Computed values

When ZnGaAl3 (P21/m) is calculated with r2SCAN, the average Bader charge of Zn is -0.63 e, the average Bader charge of Ga is -0.59 e and the average Bader charge of Al is 0.41 e. We ran r2SCAN on VW7 (P4/mmm) and found that its average Bader charge of V is 0.89 e and its average Bader charge of W is -0.13 e.